First-principles data

* water-solvated [Zr(C₂H₄NO₂)(OH)₃(H₂O)] complex, octahedral, singlet, ligand bound by 1 O on N and 1 carbonyl O, protonated at amide N; ligand, in any protonation state: acetohydroxamate: ωB97M-V/SMD//B3LYP-D4 with 12 explicit outer waters combined IAO charge of all outer-sphere H2O molecules 0.03 e
* gas-phase reaction BH2(OMe) → BH3 + HCHO: transition-state theory on r²SCAN-D4//ωB97M-V (remark: not checked against measurements; the saddle lies below the separated products) log10 k_uni (s⁻¹) in the high-pressure limit at 200 °C -11.8, log10 k_uni (s⁻¹) in the high-pressure limit at 300 °C -7.3, log10 k_uni (s⁻¹) in the high-pressure limit at 400 °C -4.1
* *CH₃NC + *O → *CH₂NC + *OH on W(110): harmonic transition-state theory on RPBE//rev-vdW-DF2 log10(kf/s⁻¹) at 200 °C, per site at unit coverages -5.8, log10(kf/s⁻¹) at 300 °C, per site at unit coverages -2.6, log10(kf/s⁻¹) at 400 °C, per site at unit coverages -0.4, log10 of the reverse rate constant in s⁻¹ at 300 °C, per site at unit coverages 10.4
* H-terminated Si₀.₅Ge₀.₅(100)-(2×1) (one H per dimer atom), reaction Ge-H* + BuSH → Ge-SBu* + H2 (BuSH = butanethiol), 1.22 nm² cell: optB88-vdW//r²SCAN+rVV10 (remark: not checked against measurements; one random arrangement of the alloy) reaction energy from the separated reactants to the adsorbed products -0.81 eV, reaction energy between isolated reactants and isolated products -0.76 eV, reaction energy for desorption of the gaseous product 0.05 eV